compound	case	method	remark	result
the aqueous reaction HF + Zr(OH)3(OSiF3) → SiF4 + Zr(OH)4	undissociated molecules at 1 mol/L in pure water, no explicit solvent	LC-ωPBE-D3(BJ)/SMD//B3LYP-D4	checked against only a few measurements; the continuum hydrates HF too weakly	Gibbs free energy change for the reaction at 25 °C 18.6 kJ/mol
the aqueous reaction H2O + H16GeSi9 (SMILES [SiH2]1[SiH]2[SiH2][SiH]3[SiH2][SiH]1[SiH2][GeH]([SiH2]2)[SiH2]3) → H18GeOSi9 (SMILES O[SiH2][SiH]1[SiH2][SiH]2[SiH2][GeH2][SiH2][SiH]([SiH2]1)[SiH2]2)	undissociated molecules at 1 mol/L in pure water, no explicit solvent	ωB97M-V/C-PCM//B3LYP-D4	checked against only a few measurements	Gibbs free energy change for the reaction at 25 °C -13.9 kJ/mol
process H₂O + Hf(OH)₃(NHHfF₃) → Hf(OH)₃(NH₂) + HfF₃(OH) in the aqueous phase	undissociated molecules at 1 mol/L in pure water, no explicit solvent	r2SCAN-D4/SMD//B3LYP-D4	checked against only a few measurements	Gibbs free energy change for the reaction at 25 °C -57.2 kJ/mol
reaction HF + [SiF₃(BH₃)]⁻ = SiF₄ + [BH₄]⁻ (aqueous, as written)	undissociated molecules at 1 mol/L in pure water, no explicit solvent	PBE0-D3(BJ)/SMD//B3LYP-D4	checked against only a few measurements; the continuum hydrates HF too weakly; continuum solvation is poor at so high a charge	Gibbs free energy change for the reaction at 25 °C -50.5 kJ/mol
reaction H₂O₂(aq) + Si(OH)₃(Si(SiH₃)₃)(aq) → H₂O(aq) + Si(OH)₃(OSi(SiH₃)₃)(aq)	undissociated molecules at 1 mol/L in pure water, no explicit solvent	DLPNO-CCSD(T)/CBS//B3LYP-D4 plus ωB97M-V/SMD solvation	checked against only a few measurements	Gibbs free energy change for the reaction at 25 °C -516.4 kJ/mol
process NH₂OH + SiF₂(OH)(CH₂SiH₃) → SiH₃(CH₃) + SiF₂(OH)(ONH₂) in the aqueous phase	undissociated molecules at 1 mol/L in pure water, no explicit solvent	ωB97M-V/SMD//B3LYP-D4	checked against only a few measurements	Gibbs free energy change for the reaction at 25 °C -69.7 kJ/mol; ΔE_rxn (electronic) -67.4 kJ/mol
process HF + Al(OH)₂(NH₂)(H₂O) → NH₃ + AlF(OH)₂(H₂O) in the aqueous phase	undissociated molecules at 1 mol/L in pure water, no explicit solvent	r2SCAN-D4/SMD//B3LYP-D4	checked against only a few measurements; the continuum hydrates HF too weakly	Gibbs free energy change for the reaction at 25 °C -31.8 kJ/mol
process HF + AlCl₂(SbH₂)(H₂O) → AlFCl₂(H₂O) + SbH₃ in the aqueous phase	undissociated molecules at 1 mol/L in pure water, no explicit solvent	r2SCAN-D4/SMD//B3LYP-D4	checked against only a few measurements; the continuum hydrates HF too weakly	Gibbs free energy change for the reaction at 25 °C -139.3 kJ/mol
aqueous reaction H2O + Sn(OH)(OSnOH) → Sn(OH)2 + Sn(OH)2	undissociated molecules at 1 mol/L in pure water, no explicit solvent	LC-ωPBE-D3(BJ)/SMD//B3LYP-D4	checked against only a few measurements	Gibbs free energy change for the reaction at 25 °C -6.1 kJ/mol
process H₂O₂ + Sn(OH)₃(OSnF₃) → SnF₃(OOH) + Sn(OH)₄ in the aqueous phase	undissociated molecules at 1 mol/L in pure water, no explicit solvent	LC-ωPBE-D3(BJ)/SMD//B3LYP-D4	checked against only a few measurements	Gibbs free energy change for the reaction at 25 °C 28.9 kJ/mol
process SiF₃(SiH₃) + HOCl → HCl + SiF₃(OSiH₃) in the aqueous phase	undissociated molecules at 1 mol/L in pure water, no explicit solvent	ωB97M-V/SMD//B3LYP-D4	checked against only a few measurements	Gibbs free energy change for the reaction at 25 °C -449.0 kJ/mol; ΔE_rxn (electronic) -456.8 kJ/mol
process SiF₃(SiH₃) + S(O)₂(OH)(OOH) → SiF₃(OSiH₃) + H₂SO₄ in the aqueous phase	undissociated molecules at 1 mol/L in pure water, no explicit solvent	PBE0-D3(BJ)/SMD//B3LYP-D4	checked against only a few measurements	Gibbs free energy change for the reaction at 25 °C -532.5 kJ/mol
process H₂O + Ge(OH)(GeH₃)₂(OGeH₃) → GeH₃(OH) + Ge(OH)₂(GeH₃)₂ in the aqueous phase	undissociated molecules at 1 mol/L in pure water, no explicit solvent	ωB97M-V/C-PCM//B3LYP-D4	checked against only a few measurements	Gibbs free energy change for the reaction at 25 °C -2.3 kJ/mol
aqueous-phase reaction of Ga(OH)₂(OGaCl₂(H₂O))(H₂O) with HF to give GaFCl₂(H₂O) and Ga(OH)₃(H₂O)	undissociated molecules at 1 mol/L in pure water, no explicit solvent	r2SCAN-D4/SMD//B3LYP-D4	checked against only a few measurements; the continuum hydrates HF too weakly	Gibbs free energy change for the reaction at 25 °C 7.7 kJ/mol
the aqueous reaction NH2OH + GeH(SiH3)3 → Ge(ONH2)(SiH3)3 + H2	undissociated molecules at 1 mol/L in pure water, no explicit solvent	PBE0-D3(BJ)/SMD//B3LYP-D4	checked against only a few measurements	Gibbs free energy change for the reaction at 25 °C 27.9 kJ/mol
CH₃COOH + Zr(OH)₃(OZr(OH)₃) → Zr(OH)₃(OC(O)(CH₃)) + Zr(OH)₄ (aqueous phase)	undissociated molecules at 1 mol/L in pure water, no explicit solvent	ωB97M-V/SMD//B3LYP-D4	checked against only a few measurements	Gibbs free energy change for the reaction at 25 °C 8.8 kJ/mol; ΔE_rxn (electronic) 25.6 kJ/mol
process HF + Si(OH)₃(Ge(SiH₃)₃) → SiF(OH)₃ + GeH(SiH₃)₃ in the aqueous phase	undissociated molecules at 1 mol/L in pure water, no explicit solvent	ωB97M-V/SMD//B3LYP-D4	checked against only a few measurements; the continuum hydrates HF too weakly	Gibbs free energy change for the reaction at 25 °C -133.4 kJ/mol; ΔE_rxn (electronic) -118.1 kJ/mol
process Si(OH)₂(CH₃)₂ + HF → CH₄ + SiF(OH)₂(CH₃) in the aqueous phase	undissociated molecules at 1 mol/L in pure water, no explicit solvent	DLPNO-CCSD(T)/CBS//B3LYP-D4 plus ωB97M-V/SMD solvation	checked against only a few measurements; the continuum hydrates HF too weakly	Gibbs free energy change for the reaction at 25 °C -144.4 kJ/mol
aqueous reaction Si(CH3)3(OSi(OH)3) + H3PO4 → Si(OH)(CH3)3 + Si(OH)3(OP(O)(OH)2)	undissociated molecules at 1 mol/L in pure water, no explicit solvent	LC-ωPBE-D3(BJ)/SMD//B3LYP-D4	checked against only a few measurements	Gibbs free energy change for the reaction at 25 °C 14.1 kJ/mol
the aqueous reaction NH2OH + SiH2(OH)(PH2) → SiH2(OH)(ONH2) + PH3	undissociated molecules at 1 mol/L in pure water, no explicit solvent	ωB97M-V/SMD//B3LYP-D4	checked against only a few measurements	Gibbs free energy change for the reaction at 25 °C -77.1 kJ/mol; ΔE_rxn (electronic) -73.9 kJ/mol
aqueous reaction S(O)2(OH)(OOH) + H16OSi10 (SMILES O[Si]12[SiH2][SiH]3[SiH2][SiH]([SiH2][SiH]([SiH2]3)[SiH2]1)[SiH2]2) → H2SO4 + H16O2Si10 (SMILES O[Si]12O[SiH2][SiH]3[SiH2][SiH]([SiH2][SiH]([SiH2]3)[SiH2]1)[SiH2]2)	undissociated molecules at 1 mol/L in pure water, no explicit solvent	ωB97M-V/C-PCM//B3LYP-D4	checked against only a few measurements	Gibbs free energy change for the reaction at 25 °C -522.8 kJ/mol
process HF + GeF(OH)(GeH₃)₂ → GeH₄ + GeF₂(OH)(GeH₃) in the aqueous phase	undissociated molecules at 1 mol/L in pure water, no explicit solvent	DLPNO-CCSD(T)/CBS//B3LYP-D4 plus ωB97M-V/SMD solvation	checked against only a few measurements; the continuum hydrates HF too weakly	Gibbs free energy change for the reaction at 25 °C -44.2 kJ/mol
aqueous process yielding P(O)(OH)₂(OGe(OH)₂(GeH₃)) + GeH₃(OH) from H₃PO₄ + Ge(OH)₂(GeH₃)(OGeH₃)	undissociated molecules at 1 mol/L in pure water, no explicit solvent	LC-ωPBE-D3(BJ)/SMD//B3LYP-D4	checked against only a few measurements	Gibbs free energy change for the reaction at 25 °C -11.0 kJ/mol
H₃PO₄ + W(O)₂(OH)(NHW(O)₂(OH)) → W(O)₂(OH)(OP(O)(OH)₂) + W(O)₂(OH)(NH₂) (aqueous phase)	undissociated molecules at 1 mol/L in pure water, no explicit solvent	DLPNO-CCSD(T)/CBS//B3LYP-D4 plus ωB97M-V/SMD solvation	checked against only a few measurements	Gibbs free energy change for the reaction at 25 °C -47.1 kJ/mol